{"compound": "a-In–Ga–Zn–O with cation ratio In:Ga:Zn = 2:3:1", "system": "O atom (bonded to 1 In and 2 Ga; 2.85 Å from the defect) at interstitial H (charge -1; as H on metal; nearest metals Ga at 1.8 Å, In at 2.0 Å, Ga at 2.8 Å, Ga at 3.0 Å and Ga at 3.2 Å)", "method": "LAK on r²SCAN geometries", "remark": "such values missed their lab check; a learned potential made the glass; usually not the lowest form at this charge", "¹⁷O QCC (C_Q) [MHz]": 6.00}
{"compound": "amorphous In-Ga-Zn oxide (In:Ga:Zn = 2:1:1)", "system": "O atom (bonded to 3 In and 1 Ga; 3.79 Å from the defect) at an O vacancy holding two H (charge +2; as one H on metal and a hydroxyl; the missing O was bonded to 3 In and 1 Zn; nearest metals Zn at 1.8 Å, In at 2.1 Å, In at 2.4 Å, In at 2.4 Å and Ga at 3.8 Å)", "method": "r2SCAN", "remark": "such values missed their lab check; a learned potential made the glass; the sign means little, as η is near 1", "¹⁷O QCC (C_Q) [MHz]": 1.35, "quadrupolar asymmetry parameter ηQ": 0.95}
{"compound": "amorphous In-Zn oxide (In:Zn = 1:5)", "system": "O atom (bonded to 1 In and 3 Zn; 2.01 Å from the defect) at an O vacancy holding two H (charge +2; as one H on metal and a hydroxyl; the missing O was bonded to 1 In and 3 Zn; nearest metals Zn at 1.9 Å, Zn at 2.2 Å, In at 2.3 Å, Zn at 2.8 Å and Zn at 3.1 Å)", "method": "LAK on r²SCAN geometries", "remark": "such values missed their lab check; a learned potential made the glass", "¹⁷O QCC (C_Q) [MHz]": -2.31}
{"compound": "amorphous In-Ga-Zn oxide (In:Ga:Zn = 1:3:6)", "system": "O atom (neighbours Zn at 1.91 Å (which has 3 O), Ga at 1.93 Å (4 O), Zn at 1.99 Å (4 O), Zn at 2.17 Å (4 O); 2.67 Å from the defect) at an O vacancy (charge 0; the missing O was bonded to 1 Ga and 3 Zn; nearest metals Zn at 1.5 Å, Ga at 1.5 Å, Zn at 2.0 Å, Zn at 2.3 Å and Zn at 3.4 Å)", "method": "LAK on r²SCAN geometries", "remark": "such values missed their lab check; a learned potential made the glass", "¹⁷O QCC (C_Q) [MHz]": 3.53, "quadrupolar asymmetry parameter ηQ": 0.41}
{"compound": "a-In–Ga–Zn–O with cation ratio In:Ga:Zn = 4:2:3", "system": "O atom (bonded to 2 In and 1 Ga at 1.87 to 2.16 Å), pristine, quenched model 6", "method": "r2SCAN", "remark": "such values missed their lab check; a learned potential made the glass", "¹⁷O QCC (C_Q) [MHz]": 4.57, "quadrupolar asymmetry parameter ηQ": 0.43}
{"compound": "a-In–Ga–Zn–O with cation ratio In:Ga:Zn = 5:1:3", "system": "O atom (bonded to 2 In and 1 Ga; 3.48 Å from the defect) at interstitial H (charge +1; as a hydroxyl; nearest metals Zn at 2.4 Å, In at 2.6 Å, Ga at 2.6 Å, In at 2.8 Å and In at 3.1 Å)", "method": "LAK on r²SCAN geometries", "remark": "such values missed their lab check; a learned potential made the glass", "¹⁷O QCC (C_Q) [MHz]": 4.03}
{"compound": "a-In–Ga–Zn–O with cation ratio In:Ga:Zn = 2:2:1", "system": "O atom (bonded to 2 In, 1 Ga and 1 Zn; 3.09 Å from the defect) at interstitial H (charge +1; as a hydroxyl; nearest metals In at 2.3 Å, In at 2.6 Å, In at 2.7 Å, In at 2.7 Å and Ga at 3.0 Å)", "method": "HSE06 on r²SCAN geometries", "remark": "such values missed their lab check; a learned potential made the glass; includes a lasting rearrangement of the glass", "¹⁷O QCC (C_Q) [MHz]": 1.53}
{"compound": "amorphous In-Ga oxide (In:Ga = 2:1)", "system": "O atom (bonded to 3 In and 1 Ga; 2.47 Å from the defect) at an O vacancy holding one H (charge -1; as H on metal; the missing O was bonded to 2 In and 1 Ga; nearest metals In at 1.4 Å, In at 1.9 Å, Ga at 2.2 Å, In at 3.4 Å and In at 3.4 Å)", "method": "r2SCAN", "remark": "such values missed their lab check; a learned potential made the glass; metals trap two of the electrons, and in HSE06 such forms are almost never as stable as charge +1; the sign means little, as η is near 1", "¹⁷O QCC (C_Q) [MHz]": 1.56, "quadrupolar asymmetry parameter ηQ": 0.98}
{"compound": "amorphous In-Zn-O with In:Zn = 1:1", "system": "O atom (bonded to 2 In and 2 Zn at 1.90 to 2.21 Å), pristine, quenched model 4", "method": "LAK on r²SCAN geometries", "remark": "such values missed their lab check; a learned potential made the glass", "¹⁷O QCC (C_Q) [MHz]": -0.83}
{"compound": "amorphous In-Ga-O with In:Ga = 1:1", "system": "O atom (bonded to 3 In at 2.07 to 2.08 Å), pristine, quenched model 2", "method": "HSE06 on r²SCAN geometries", "remark": "such values missed their lab check; a learned potential made the glass", "¹⁷O QCC (C_Q) [MHz]": 5.68}
{"compound": "amorphous InGaZnO4 (cooled at 3 K/ps)", "system": "O atom (bonded to 1 In and 2 Ga; 2.93 Å from the defect) at interstitial H (charge -1; as H on metal; nearest metals Zn at 1.7 Å, Zn at 1.9 Å, In at 2.2 Å, Ga at 2.7 Å and Ga at 3.1 Å)", "method": "HSE06 on r²SCAN geometries", "remark": "such values missed their lab check; a learned potential made the glass; usually not the lowest form at this charge; includes a lasting rearrangement of the glass", "¹⁷O QCC (C_Q) [MHz]": 6.03}
{"compound": "amorphous In-Ga-Zn oxide (In:Ga:Zn = 1:1:4)", "system": "O atom (bonded to 2 Ga and 1 Zn; 2.97 Å from the defect) at an O vacancy holding one H (charge -1; as H on metal; the missing O was bonded to 2 Ga and 1 Zn; nearest metals Ga at 1.8 Å, Zn at 1.9 Å, Ga at 2.7 Å, Ga at 3.1 Å and Ga at 3.4 Å)", "method": "LAK on r²SCAN geometries", "remark": "such values missed their lab check; a learned potential made the glass; it may ionize in a larger cell; metals trap two of the electrons, and in HSE06 such forms are almost never as stable as charge +1", "¹⁷O QCC (C_Q) [MHz]": 4.63}
{"compound": "amorphous In₂O₃ (a-In₂O₃)", "system": "O atom (of a hydroxyl; neighbours In at 2.12 Å (which has 6 O), In at 2.31 Å (6 O); H at 0.988 Å; 0.99 Å from the defect) at interstitial H (charge -1; as a hydroxyl; nearest metals In at 2.6 Å, In at 2.6 Å, In at 2.8 Å, In at 2.9 Å and In at 3.0 Å)", "method": "LAK on r²SCAN geometries", "remark": "such values missed their lab check; a learned potential made the glass; it may ionize in a larger cell; metals trap two of the electrons, and in HSE06 such forms are almost never as stable as charge +1; includes a lasting rearrangement of the glass", "¹⁷O QCC (C_Q) [MHz]": -4.18, "quadrupolar asymmetry parameter ηQ": 0.62}
{"compound": "amorphous In-Zn oxide (In:Zn = 1:3)", "system": "O atom (bonded to 3 In and 1 Zn; 3.59 Å from the defect) at an O vacancy holding one H (charge -1; as H on metal; the missing O was bonded to 1 In and 3 Zn; nearest metals Zn at 2.0 Å, Zn at 2.1 Å, Zn at 2.4 Å, In at 2.5 Å and Zn at 3.1 Å)", "method": "r2SCAN", "remark": "such values missed their lab check; a learned potential made the glass; it may ionize in a larger cell; metals trap two of the electrons, and in HSE06 such forms are almost never as stable as charge +1; includes a lasting rearrangement of the glass", "¹⁷O QCC (C_Q) [MHz]": 2.90, "quadrupolar asymmetry parameter ηQ": 0.87}
{"compound": "a-In–Ga–Zn–O with cation ratio In:Ga:Zn = 1:4:1", "system": "O atom (bonded to 3 In; 3.97 Å from the defect) at an O vacancy holding two H (charge 0; as two H on metals; the missing O was bonded to 3 Ga; nearest metals Ga at 1.8 Å, Ga at 2.0 Å, Ga at 2.4 Å, Ga at 2.8 Å and Zn at 3.2 Å)", "method": "LAK on r²SCAN geometries", "remark": "such values missed their lab check; a learned potential made the glass", "¹⁷O QCC (C_Q) [MHz]": 5.91}
{"compound": "a-In–Ga–Zn–O with cation ratio In:Ga:Zn = 1:3:2", "system": "O atom (bonded to 3 Ga; 2.53 Å from the defect) at an O vacancy holding one H (charge -1; as H on metal; the missing O was bonded to 2 Ga and 1 Zn; nearest metals Zn at 1.9 Å, Ga at 2.0 Å, Ga at 2.7 Å, Ga at 3.2 Å and In at 3.4 Å)", "method": "r2SCAN", "remark": "such values missed their lab check; a learned potential made the glass; metals trap two of the electrons, and in HSE06 such forms are almost never as stable as charge +1", "¹⁷O QCC (C_Q) [MHz]": 6.15, "quadrupolar asymmetry parameter ηQ": 0.09}